Simulation summary

crystal, system, theory, remark, vertical charge transition level above the GaAs VBM (charge +1 → 0) [eV], "structural relaxation energy after vertical charging, q = +1 to q = 0 [eV]", vertical charge transition level above the GaAs VBM (charge 0 → +1) [eV], "structural relaxation energy after vertical charging, q = 0 to q = +1 [eV]", "1D configuration coordinate offset ΔQ, charge states +1/0 [amu^½ Å]"
Ga on As's site near the interface of pseudomorphic Al0.25Ga0.75As on GaAs(001), "4.9 Å from interface 1 on the Al₀.₂₅Ga₀.₇₅As side, at a site with 1 Al and 3 Ga nearest neighbours", HSE06 hybrid DFT, one site in one model; this method missed its lab check, 0.20, 0.20, -0.11, 0.12, 2.6